Calculated properties

GeH3Cl in Cmc21 was studied in GLLB-SC, where its electron effective mass equals 0.67 m₀.
triclinic C6H8Br4Hg2N2 in P-1, No. 2 was studied in rVV10, where its electron effective mass equals 1.14 m₀.
Within HSE06, TlMgSbBr6 in P312 (at 2 GPa) is found to have an electron effective mass of 0.94 m₀.
Y2Si2Se7 in C2/m was studied in PBEsol, where its electron effective mass equals 0.29 m₀.
Within HSE06, hexagonal tungstia in P6/mmm, No. 191 (-1% biaxial strain in the (11-20) plane) is found to have an electron effective mass of 0.28 m₀. As measured, unstrained WO3 (P21/c) has an electron mass of 0.9 m_e (298 K, approximate value).
Within r2SCAN, orthorhombic LiSb3O4Br2 in Amm2, No. 38 (+2% biaxial strain in the (100) plane) is found to have an electron effective mass of 0.55 m₀.
Within HSE06, K3TaSeTe3 in R3m is found to have an electron effective mass of 0.97 m₀.
CoI3 in C2/m (+1.6% uniaxial strain along [010], other dimensions held) was studied in LDA (remark: doubtful), where its electron effective mass equals 0.98 m₀.
Within r2SCAN+D3(BJ), monoclinic C4H7I2NS2 in Cc, No. 9 (at 10 GPa) (remark: doubtful) is found to have an electron effective mass of 2.69 m₀.
CSe2 in P42/mnm was studied in r2SCAN+rVV10+SOC (remark: doubtful), where its electron effective mass equals 1.12 m₀.
MgZn7O8 in Cm (-1.6% biaxial strain in the (100) plane) was studied in PBEsol, where its electron effective mass equals 0.17 m₀.
Within LDA, C7H6Cl4N2O2 in Cc is found to have an electron effective mass of 2.84 m₀.
Within HLE17, monoclinic CsH3Cd2S2O10 in C2/m, No. 12 is found to have an electron effective mass of 0.58 m₀.
Within PBEsol, monoclinic Sr4SbPBr2 in P21/m, No. 11 (remark: doubtful) is found to have an electron effective mass of 0.39 m₀.
orthorhombic GaAl4N5 (gallium aluminum nitride) in Imm2, No. 44 was studied in LDA (remark: doubtful), where its electron effective mass equals 0.37 m₀.
Within r2SCAN, CsRbH2Cl4 in I422 is found to have an electron effective mass of 0.44 m₀.